According to r2SCAN meta-GGA, the (100) surface of Cu3PSe4 in Pmn21 (ending in half a plane of Cu2Se2 over CuPSe2, from the bulk band edges) has an ionization potential of 5.4 eV.

At the r2SCAN+rVV10 level, the (001) surface of Sc2TeSe2 in Immm (ending in half a plane of Te over Sc, from the bulk band edges) shows an ionization potential of 6.1 eV.

According to r2SCAN with HSE06 band edges, H$_\text{i}$ in Mg$_2$BO$_3$F in Pnma has a trap level E$_t$ − E$_v$ (+/-) of 4.15 eV and a trap depth E$_c$ − E$_t$ (+/-) of 2.39 eV.

At the r2SCAN meta-GGA level, charge-ordered BaCo₂O₅Y shows a ΔE$_{hull}$ of 29 meV atom⁻¹, an energy of cohesion of 5.67 eV/atom and a mass per unit volume of 6.25 g/cm3.

According to r2SCAN with HSE06 band edges, F$_\text{O}$ in yttrium orthoaluminate perovskite (Wyckoff 8d, x = 0.21, y = 0.54, z = 0.71, optimal growth conditions for forming this defect) has a formation energy for E$_F$ in the middle of the band gap of 0.08 eV.

At the r2SCAN meta-GGA level, a nearest-neighbor V$_\text{O}$–V$_\text{In}$ pair in InGaZnO$_4$ (IGZO) in P2/m (alloy with ordered site occupancy) (remark: the host may rearrange around v_In–v_O(+2); a lower state of v_In–v_O(+2) may be missing) shows a metastable trap level E$_t$ − E$_v$ (2+/+) of -0.28 eV.

According to HSE06 hybrid DFT, FeCl$_3$ (ferric chloride) in P312 has a calculated monolayer energy gap of 2.87 eV.

According to r2SCAN with HSE06 band edges, Cl on O's site in GeSi2O6 in C2/c (site 8f at 0.11 0.12 0.55, in the growth that favours it most) has a formation energy for E$_F$ in the middle of the band gap of 1.75 eV.